{"compound": "initially bare Al(110), then modified (added O: 8.9 per nm²)", "system": "recoil ejection of Al from the surface, kick along the outward normal to the Al atom, which has 2 Al-Al and 4 Al-O bonds to the surface and lies 0.49 Å below the highest atom, 0.90 nm² cell at 0 K, one trajectory after a recoil of 15.51 eV", "method": "r²SCAN molecular dynamics", "site-projected magnetic moment of the Al (atomic spheres) at 46.45 fs [Bohr magnetons]": 0.00, "site-projected magnetic moment of the Al (atomic spheres) at 55.45 fs [Bohr magnetons]": 0.00, "site-projected magnetic moment of the Al (atomic spheres) at 67.5 fs [Bohr magnetons]": 0.06, "site-projected magnetic moment of the Al (atomic spheres) at 80.78 fs [Bohr magnetons]": 0.08, "site-projected magnetic moment of the Al (atomic spheres) at 92.54 fs [Bohr magnetons]": 0.09}